compound  space group  method  result
C<sub>18</sub>H<sub>16</sub>Cl<sub>2</sub>N<sub>2</sub>O<sub>10</sub>  P-1  r²SCAN+rVV10  N 2p electron count per atom (filled states) 1.8; band center ε_2p − E<sub>VBM</sub> of occupied N states -8.39 eV; Cl 3p electron count per atom (filled states) 5.0; band center ε_3p − E<sub>VBM</sub> of occupied Cl states -3.57 eV
Sc<sub>8</sub>P<sub>3</sub>S<sub>4</sub>  C2/m  r²SCAN  Sc 3d electron count per atom (filled states) 1.9; occupied Sc 3d band center relative to the Fermi level -3.09 eV; P 3p electron count per atom (filled states) 4.1; occupied P 3p band center relative to the Fermi level -3.48 eV; S 3p electron count per atom (filled states) 4.8; occupied S 3p band center relative to the Fermi level -5.39 eV
CsLaZnSe<sub>3</sub>  Cmcm  r²SCAN+rVV10  Cs 5p electron count per atom (filled states) 6.0; band center ε_5p − E<sub>VBM</sub> of occupied Cs states -7.62 eV; La 5d electron count per atom (filled states) 1.8; La 4f electron count per atom (filled states) 0.2; band center ε_4f − E<sub>VBM</sub> of occupied La states -0.72 eV; Zn 3d electron count per atom (filled states) 10
SrRhF<sub>6</sub>  Fm-3m  r²SCAN  Rh 4d electron count per atom (filled states) 6.6; band center ε_4d − E<sub>VBM</sub> of occupied Rh states -3.32 eV; F 2p electron count per atom (filled states) 5.6; band center ε_2p − E<sub>VBM</sub> of occupied F states -3.61 eV
BaGeV<sub>2</sub>O<sub>8</sub>  P-3  r²SCAN  Ba 5p electron count per atom (filled states) 6.0; band center ε_5p − E<sub>VBM</sub> of occupied Ba states -10.09 eV; Ge 4s electron count per atom (filled states) 0.5; band center ε_4s − E<sub>VBM</sub> of occupied Ge states -7.38 eV; Ge 4p electron count per atom (filled states) 0.8; band center ε_4p − E<sub>VBM</sub> of occupied Ge states -4.68 eV
Cu2 In1 S4 V1  Ama2  r²SCAN  Cu 3d electron count per atom (filled states) 9.6; band center ε_3d − E<sub>VBM</sub> of occupied Cu states -2.38 eV; In 5s electron count per atom (filled states) 1.9; band center ε_5s − E<sub>VBM</sub> of occupied In states -2.88 eV; In 5p electron count per atom (filled states) 0.9; V 3d electron count per atom (filled states) 3.9
C26H24N6O8  P-1  r²SCAN+rVV10  N 2p electron count per atom (filled states) 3.1; band center ε_2p − E<sub>VBM</sub> of occupied N states -5.89 eV
Y<sub>2</sub>Ag<sub>3</sub>GeTe<sub>6</sub>  C2/m  r²SCAN+rVV10  Ag 4d electron count per atom (filled states) 9.9; occupied Ag 4d band center relative to the Fermi level -4.00 eV; Y 4d electron count per atom (filled states) 1.9; Ge 4s electron count per atom (filled states) 1.8; occupied Ge 4s band center relative to the Fermi level -7.37 eV; Ge 4p electron count per atom (filled states) 2.1
K4Zr5O12  P-3m1  r²SCAN  K 3p electron count per atom (filled states) 6.0; band center ε_3p − E<sub>VBM</sub> of occupied K states -11.90 eV; Zr 4d electron count per atom (filled states) 1.8; band center ε_4d − E<sub>VBM</sub> of occupied Zr states -2.95 eV; O 2p electron count per atom (filled states) 5.0; band center ε_2p − E<sub>VBM</sub> of occupied O states -2.03 eV
Fe<sub>3</sub>Am(BO<sub>3</sub>)<sub>4</sub>  C2  r²SCAN+U  Fe 3d electron count per atom (filled states) 5.6; band center ε_3d − E<sub>VBM</sub> of occupied Fe states -6.97 eV; Am 6d electron count per atom (filled states) 1.1; band center ε_6d − E<sub>VBM</sub> of occupied Am states -4.73 eV; Am 5f electron count per atom (filled states) 6.2; band center ε_5f − E<sub>VBM</sub> of occupied Am states -0.51 eV
BaSrSn<sub>2</sub>Sb  Imm2  r²SCAN+rVV10  Ba 5p electron count per atom (filled states) 6.0; occupied Ba 5p band center relative to the Fermi level -13.90 eV; Sn 5s electron count per atom (filled states) 1.5; occupied Sn 5s band center relative to the Fermi level -7.46 eV; Sn 5p electron count per atom (filled states) 3.2; occupied Sn 5p band center relative to the Fermi level -2.42 eV
Co<sub>2</sub>InGa  P4/mmm  r²SCAN  Ga 4s electron count per atom (filled states) 1.1; occupied Ga 4s band center relative to the Fermi level -7.52 eV; Ga 4p electron count per atom (filled states) 2.4; occupied Ga 4p band center relative to the Fermi level -4.30 eV
CuSc<sub>5</sub>Se<sub>4</sub>  I4/m  r²SCAN  Cu 3d electron count per atom (filled states) 9.6; occupied Cu 3d band center relative to the Fermi level -3.38 eV; Sc 3d electron count per atom (filled states) 2.0; occupied Sc 3d band center relative to the Fermi level -2.56 eV; Se 4p electron count per atom (filled states) 4.8; occupied Se 4p band center relative to the Fermi level -4.81 eV
Er<sub>6</sub>CoTe<sub>2</sub>  Amm2  r²SCAN+rVV10  Er 5d electron count per atom (filled states) 2.2; occupied Er 5d band center relative to the Fermi level -1.80 eV; Co 3d electron count per atom (filled states) 7.9; occupied Co 3d band center relative to the Fermi level -1.83 eV; Te 5s electron count per atom (filled states) 1.6; occupied Te 5s band center relative to the Fermi level -12.68 eV
Y3RhGa3Si2  P-62m  r²SCAN  Y 4d electron count per atom (filled states) 2.2; occupied Y 4d band center relative to the Fermi level -2.84 eV; Rh 4d electron count per atom (filled states) 8.3; occupied Rh 4d band center relative to the Fermi level -2.90 eV; Ga 4s electron count per atom (filled states) 1.0; occupied Ga 4s band center relative to the Fermi level -7.19 eV
C<sub>14</sub>H<sub>19</sub>BF<sub>2</sub>O<sub>3</sub>  P-1  r²SCAN+rVV10  C 2p electron count per atom (filled states) 2.9; band center ε_2p − E<sub>VBM</sub> of occupied C states -4.58 eV; H 1s electron count per atom (filled states) 0.7; band center ε_1s − E<sub>VBM</sub> of occupied H states -4.79 eV; B 2p electron count per atom (filled states) 0.9; band center ε_2p − E<sub>VBM</sub> of occupied B states -7.46 eV